Calculated properties

HSE06 hybrid DFT gives MgCrF5 (Immm) a sizes of the largest moments within atomic spheres (Cr) of 2.37 μB.

HSE06 hybrid DFT predicts that Ag4 Se2 Te3 (C2/m, #12) has a calculated band gap of 0.00 eV.

r2SCAN meta-GGA gives Eu1 Ge2 Ir2 (I4/mmm, #139) a colour CIELAB (L*) of 71, a colour CIELAB (a*) of 2, a colour CIELAB (b*) of 5 and a colour CIELAB (C*) of 5.

r2SCAN meta-GGA gives Ge2 Mg2 Pt3 (R3m, #160) a plasma frequency of 4.22 eV, a rms Fermi velocity of 4.14 ×10⁵ m/s, a resistivity times mean free path of 13.9 ×10⁻¹⁶ Ω m², a lowest plasma frequency of 3.90 eV, a highest plasma frequency of 4.37 eV and a resistivity times mean free path along best axis of 13.7 ×10⁻¹⁶ Ω m².